CrS2, two-dimensional structure by r²SCAN (remark: not the ground state) -> density of electronic states g(E) within roughly 0.2 eV on either side of the Fermi level 0.656 states/eV per atom, spin polarisation near the Fermi level 84.86 %, maximum spin magnetic moment on a single atom 2.635 μ_B
Si [#12], +3.6% biaxial strain in (010), no Poisson relaxation by LDA -> lowest zone-center optical phonon frequency (negative if imaginary) 100.6 1/cm
HfAlNbN3 [#164], P-3m1 configuration, 0% heteroatomic pairs by HSE12s -> density of electronic states g(E) within roughly 0.4 eV on either side of the Fermi level 0.234 states/eV per atom
Rh4Cu3Ag2 [#44] by PET-OMat-S (machine-learned potential) -> V/N 14 A^3/atom
BaVAs2O8 [C2/m], at 10 GPa by HSE06 -> total magnetic moment per atom 0.1 μB per atom
CaIn2 [#194], +4.5% (11-20) biaxial strain by LAK -> density of electronic states g(E) within roughly 0.2 eV on either side of the Fermi level 0.142 states/eV per atom
In2Al2NAs3 [#25], +1% axial strain in the [001] direction by r²SCAN -> longest center-to-vertex distance in the Al coordination polyhedron 1.906 angstrom, mean strain normal to the load axis -0.333 %
Au3TaTe4 [#111] by HSE06 (remark: doubtful: it includes the strain energy of another functional's geometry) -> E_form -0.1 eV per atom
MnIr3O8 [#166], +2% axial strain in the [11-20] direction by rev-vdW-DF2+SOC -> total magnetic moment per atom 0.2 μB per atom
Mg6MnAs2 [#189], P-62m configuration, 42% heteroatomic pairs by PBEsol (remark: not the ground state) -> D_calc 3.228 g/cm^3, mean nearest-neighbor separation 2.744 angstrom, a-axis lattice constant 7.202 angstrom, unit cell dimension c 8.030 angstrom
ScPtAgAl [#216] by HSE06 -> E_form -0.8 eV per atom
HfTiNbGe [#99] by r²SCAN -> elastic stiffness constant C13 98.96 GPa, elastic stiffness constant C33 218.3 GPa, elastic stiffness constant C44 72.32 GPa, νH 0.342, polycrystalline longitudinal sound velocity 4.681 km/s, polycrystalline shear wave velocity 2.292 km/s
Cs2Hg2Te3 [C2/m] by PBEsol -> V/N 41 A^3/atom
CmPt2 [Fd-3m], -1% uniaxial strain along [111] by PBEsol -> density of electronic states g(E) within roughly 0.2 eV on either side of the Fermi level 0.502 states/eV per atom, maximum spin magnetic moment on a single atom 6.681 μ_B, E_strained − E_unstrained 1.481 meV atom⁻¹, uniaxial stress (tension positive) -2.592 GPa
RuGaH6 [#148] by HSE06 (remark: doubtful: it relaxed to a cell whose proportions differ from the given one's by over 8%) -> total magnetic moment per atom 0.1 μB per atom
In8Ga3 [C2/m] by PBEsol (remark: doubtful: the k-mesh, or the interpolation on it, may be too coarse) -> density of electronic states g(E) within roughly 0.4 eV on either side of the Fermi level 0.404 states/eV per atom
RbZnInCl6 [#149], same cell size and shape as CsZnInCl6 by PBEsol -> GH 6.17 GPa, polycrystalline Young's modulus (Hill) 16.04 GPa, elastic stiffness constant C11 33.03 GPa, elastic stiffness constant C12 13.90 GPa, elastic stiffness constant C13 5.96 GPa
InZrN2 [P4/mmm] by HSE06 -> density of electronic states g(E) within roughly 0.4 eV on either side of the Fermi level 0.245 states/eV per atom
YCuF6 [#166] by PBEsol (remark: doubtful) -> total magnetic moment per atom 0.2 μB per atom
σ-Ta2Al [#136], +0.5% axial strain in the [100] direction by EAM (force field) -> V/N 18 A^3/atom
MoRh3Al2 [#123], -0.75% axial strain in the [001] direction by LDA -> calculated bandgap energy 0.0 eV
Ru2Ge3 [#167], +0.5% (10-10) biaxial strain by r²SCAN -> E_strained − E_unstrained 0.609 meV atom⁻¹, avg. in-plane stress (+ = tension) 1.303 GPa
TiIrRhAl [#119] by PET-MAD-S 1.6 (machine-learned potential) -> lowest zone-center optical phonon frequency (negative if imaginary) 109.2 1/cm
Ti7Ni6 [#166] by HISS -> density of electronic states g(E) within roughly 0.4 eV on either side of the Fermi level 0.830 states/eV per atom
RhNi3Cu4 [#139], at 5 GPa by r2SCAN+rVV10 -> total magnetic moment per atom 0.3 μB per atom
Au3Ag4 [#139] by PBEsol -> V/N 17 A^3/atom
Ta3N5 [Cmcm], -1.5% uniaxial strain along [100] by PBEsol -> calculated smallest valence-to-conduction band gap at the same k-point 1.429 eV
Au4Mn2Li3 [#12] by HSE06 -> calculated bandgap energy 0.0 eV
delafossite PtCoO2, uniaxially strained by -3% along [1-100], zero transverse strain by r2SCAN+SOC -> density of electronic states g(E) within roughly 0.2 eV on either side of the Fermi level 0.116 states/eV per atom
Sn5SiGe6 [#156], -2% (0001) biaxial strain by AM05 -> V/N 27 A^3/atom
Co2CuAl [#123] by rev-vdW-DF2 -> density of electronic states g(E) within roughly 0.2 eV on either side of the Fermi level 1.142 states/eV per atom, average vF 2.133 10⁵ m/s, spin polarisation near the Fermi level -69.36 %, maximum spin magnetic moment on a single atom 0.925 μ_B
CS2 [#136] by PBEsol0 -> calculated smallest valence-to-conduction band gap at the same k-point 4.778 eV